DFT results

1. monoclinic Tl₃BSe₃ (No. 11), Se-on-Tl antisite (Se(Tl)), Wyckoff 4f, x = 0.27, y = 0.56, z = 0.67: DFT-HSE06 (remark: further charges may be stable) ε(1+/0) − Ev 1.23 eV, Ec − ε(1+/0) 0.00 eV
2. tetragonal CoCu₃Al₄ (No. 123), (100) face, 3 Al (out of 4 Al) termination above CoCu₃: DFT-r2SCAN work function Φ 4.22 eV
3. Sn2MoO6 (P42/mnm), neutral O vacancy, site 8j at 0.31 0.31 0.33, O-rich: r2SCAN+U energy of formation 4.76 eV
4. hexagonal CaMg₂(SO₄)₃ (No. 176), (11-20) face, 2 O termination above 2 O, S and 2 S, from the bulk band edges: DFT-HSE06 valence band maximum below the vacuum level 10.45 eV